First-principles data

compound & space group & case & functional & remark & result \\
\hline
α-quartz SiO₂ & - & (B_{Si}–C_{O}) defect complex, charge 0, C1 symmetry, local vibrational mode: the 2nd highest of 3, shared by the defect's C and B & RPBE at r2SCAN's lattice & its lab check passed, but had no case like this & harmonic wavenumber 1308 cm-1 \\
diamond cubic Si & Fd-3m & N on Si's site next to Se on Si's site, charge +1, C3v symmetry, local vibrational mode: the only one, 2-fold degenerate & PBEsol at r2SCAN's lattice & - & harmonic wavenumber (64-site cell) 683 cm-1 \\
bare (0001) facet of β-phase Si₃N₄ & - & band of the symmetric C-H stretch of CH3 bonded to N (3 modes per cell) at the reacting site after the step Hf(NEtMe)4 → Hf(NEtMe)3* + NEtMe*, cell covering 1.5 square nanometres & rev-vdW-DF2 & such values missed their lab check in r2SCAN+rVV10; the product may have lower forms & harmonic wavenumber (intensity-weighted mean) 2879 cm-1 \\
hydroxylated monoclinic HfO₂(1̄11) with terminal and bridging OH densities of 2.3 and 2.3 nm⁻² respectively & - & gain peak (mostly the antisymmetric C-F stretch of CF bonded to C and two F; the higher in wavenumber of 2 such) in the infrared difference spectrum (after less before, reacting groups only, field normal to the surface, 20 cm-1 line width) of the step OH* + CF3COOH → O2CCF3* + H2O, cell covering 1.3 square nanometres & r2SCAN+rVV10 & such values missed their lab check in r2SCAN+rVV10; the product may have lower forms & harmonic wavenumber 1216 cm-1 \\